Compound	Space group	Functional	Colour CIELAB (L*)	Colour CIELAB (a*)	Colour CIELAB (b*)	Colour CIELAB (C*)
orthorhombic Th2Cd3Sn3	Pmmm	r²SCAN	83	-1	5	5
La2PdGe3	Imm2	r²SCAN	75	-1	3	3
ThPd6Pb	P4/mmm	r²SCAN	79	-2	2	3
tetragonal Sc2AuGa	P4/mmm	r²SCAN	77	1	6	6
tetragonal Y2Sc2Ge2C	I4/mmm	r²SCAN	75	-2	6	6
orthorhombic Ni8Al2As	Immm	r²SCAN	80	1	7	7
trigonal In7Sn2	P-31m	r²SCAN	95	0.00	0.00	0.00
orthorhombic Ca6Ni2Sn	Immm	r²SCAN	75	2	-3	4